crystal, case, theory, remark, electronic reaction energy [eV], reaction free energy with each gas at 1 bar (200 °C) [eV], reaction free energy with each gas at 1 bar (300 °C) [eV], reaction free energy with each gas at 1 bar (400 °C) [eV]
reaction 2 [Al(N(CH3)2)3]2(g) + TiI4(g) → TiAl2(s) + 2 Al(N(CH3)2)I2(g) + 10 CH3NCH2(g) + 5 H2(g), -, rev-vdW-DF2, "this method missed its lab check, putting depositions too far uphill", 17.49, 4.97, 2.76, 0.54
the reaction Co(EtCp)2(g) + 2 SiH3CH3(g) → CoSi2(s) + 2 cyclo[C(CHCH3)CHCHCHCH](g) + C2H4(g) + 5 H2(g), -, optB88-vdW//rev-vdW-DF2, "this method missed its lab check, putting depositions too far uphill", 2.30, -1.23, -1.84, -2.47
iridium deposition via IrH(PF3)4(g) + 1/2 HCOOH(g) → Ir(s) + 4 PF3(g) + 1/2 HCHO(g) + 1/2 H2O(g), -, rev-vdW-DF2, "this method missed its lab check, putting depositions too far uphill", 2.19, -0.72, -1.27, -1.81
reaction RuH2(PF3)4(g) + 1/2 O2(g) → Ru(s) + 4 PF3(g) + H2O(g), -, optB88-vdW//rev-vdW-DF2, "this method missed its lab check, putting depositions too far uphill", -0.28, -3.02, -3.56, -4.10
the reaction MoH2Cp2(g) + 10 NH3(g) → Mo(s) + 10 HCN(g) + 16 H2(g), -, rev-vdW-DF2, "this method missed its lab check, putting depositions too far uphill", 20.32, 7.10, 5.08, 3.02
the reaction Rh(acac)3(g) + 7/2 CH3CH(CH3)OH(g) → Rh(s) + Hacac(g) + 7/2 CH3C(CH3)O(g) + 4 CH3CHO(g) + C2H4(g), "Hacac: acetylacetone (enol), acac: acetylacetonate", rev-vdW-DF2, "this method missed its lab check, putting depositions too far uphill", 3.70, -1.49, -2.43, -3.37
reaction 3 Rh(acac)3(g) + 8 SiH3Cl(g) → Rh3Si4(s) + 9 CH3CCH(g) + 4 SiCl2(g) + 63/8 CH2CO(g) + 9/4 CO2(g) + 12 H2(g) + 45/8 H2O(g), acac: acetylacetonate, rev-vdW-DF2, "this method missed its lab check, putting depositions too far uphill", 27.84, 3.11, -1.48, -6.05
reaction Mo((CH3)3CN)2(N(CH3)2)2(g) + 2 SiH3N(CH3)2(g) → MoSi2(s) + 2 CH3C(CH2)CH3(g) + 4 CH3NCH2(g) + 6 H2(g) + N2(g), -, rev-vdW-DF2, "this method missed its lab check, putting depositions too far uphill", 5.13, -2.56, -3.90, -5.26
reaction 2 Ni(EtCp)2(g) + SiCl4(g) + 4 H2(g) → Ni2Si(s) + 4 EtCpH(g) + 4 HCl(g), EtCpH: 1-ethylcyclopentadiene, r2SCAN+rVV10//rev-vdW-DF2, "this method missed its lab check, putting depositions too far uphill", 0.38, -0.40, -0.61, -0.83
reaction [RuF5]2(g) + 11/2 SiH4(g) → Ru2Si3(s) + 5/2 SiF4(g) + 11 H2(g), -, rev-vdW-DF2, "this method missed its lab check, putting depositions too far uphill", -23.43, -27.19, -27.90, -28.64
net deposition reaction NbF5 (g) + 13⁄2 Si2H6 (g) -> NbSi2 (s) + 5⁄4 SiF4 (g) + 39⁄4 SiH4 (g), -, r2SCAN+rVV10//rev-vdW-DF2, "this method missed its lab check, putting depositions too far uphill", -4.78, -6.15, -6.41, -6.64
reaction Al(C2H5)3(g) + 1/3 [CuI]3(g) → Cu(s) + Al(C2H5)2I(g) + 1/2 C2H4(g) + 1/2 C2H6(g), -, optB88-vdW//rev-vdW-DF2, "this method missed its lab check, putting depositions too far uphill", -0.90, -1.28, -1.35, -1.43
the reaction 39 NiSi(s) + Ni(iPr-dad)2(g) → 20 Ni2Si(s) + Si3N4(s) + 16 SiC(s) + 16 H2(g), "iPr-dad: 1,4-diisopropyl-1,4-diazabutadiene", RPBE//rev-vdW-DF2, "this method missed its lab check, putting depositions too far uphill", -2.16, -13.39, -15.03, -16.65
the reaction 5 TaF5(g) + 37/8 Si2Cl6(g) + 111/8 H2(g) → Ta5Si3(s) + 25/4 SiF4(g) + 111/4 HCl(g), -, rev-vdW-DF2, "this method missed its lab check, putting depositions too far uphill", 10.99, 4.37, 2.99, 1.64
reaction Co(acac)2(g) + SiHCl3(g) + 2 H2(g) → CoSi(s) + 2 CH3CCH(g) + C2H4(g) + 2 CO(g) + 3 HCl(g) + 2 H2O(g), acac: acetylacetonate, optB88-vdW//rev-vdW-DF2, "this method missed its lab check, putting depositions too far uphill", 7.51, 2.49, 1.51, 0.54
reaction Ni(iPr-dad)2(g) + AlI3(g) → NiAl(s) + 6 C2H2(g) + 4 HCN(g) + 13/2 H2(g) + 3 HI(g), "iPr-dad: 1,4-diisopropyl-1,4-diazabutadiene", rev-vdW-DF2, "this method missed its lab check, putting depositions too far uphill", 25.52, 10.31, 7.70, 5.07
reaction 3 Ir(acac)3(g) + 5 SiH3CH3(g) → Ir3Si5(s) + 9 CH3CHCH2(g) + 9 CH2CO(g) + 1/4 C2H4(g) + 9/2 CO2(g) + 10 H2(g), acac: acetylacetonate, r2SCAN+rVV10//rev-vdW-DF2, "this method missed its lab check, putting depositions too far uphill", 12.82, -7.59, -11.34, -15.08
reaction Ru(tmm)(CO)3(g) + 1/2 Si2H6(g) → RuSi(s) + 2 C2H4(g) + 3 CO(g) + 1/2 H2(g), tmm: trimethylenemethane, optB88-vdW//rev-vdW-DF2, "this method missed its lab check, putting depositions too far uphill", 1.37, -1.51, -2.08, -2.64
reaction Ni(acac)2(g) + 5 AlH(CH3)2(g) → NiAl3(s) + 2 AlH2(acac)(g) + 2/7 CH2CCHCCH(g) + 29/14 H2(g) + 60/7 CH3(g), acac: acetylacetonate, RPBE//rev-vdW-DF2, "this method missed its lab check, putting depositions too far uphill", 9.93, 5.15, 4.33, 3.53
the reaction 1/2 [ScCl3]2(g) + 9 Al(CH3)2Cl(g) → Al3Sc(s) + 6 Al(CH3)Cl2(g) + 12 CH3(g), -, r2SCAN+rVV10//rev-vdW-DF2, "this method missed its lab check, putting depositions too far uphill", 20.46, 14.38, 13.34, 12.30
reaction 3 Mo(N(CH3)2)4(g) + SiCl4(g) → Mo3Si(s) + 12 CH3NCH2(g) + 4 H2(g) + 4 HCl(g), -, rev-vdW-DF2, "this method missed its lab check, putting depositions too far uphill", 11.39, -1.93, -4.28, -6.65
reaction Ir(C2H4)2Cp(g) + 2 Al(C2H5)3(g) → IrAl(s) + Al(C2H5)2Cp(g) + 5 C2H4(g) + C2H6(g) + H2(g), -, rev-vdW-DF2, "this method missed its lab check, putting depositions too far uphill", -0.34, -3.94, -4.60, -5.25
W(C6H6)2(g) + 2 SiH4(g) → WSi2(s) + 2 C6H6(g) + 4 H2(g), -, r2SCAN+rVV10//rev-vdW-DF2, "this method missed its lab check, putting depositions too far uphill", -3.96, -5.69, -6.03, -6.38
reaction NiCp2(g) + 6 SiH2Cl2(g) → NiSi2(s) + 2 CpH(g) + 4 SiHCl3(g) + 3 H2(g), -, RPBE//rev-vdW-DF2, "this method missed its lab check, putting depositions too far uphill", -1.93, -2.74, -2.90, -3.07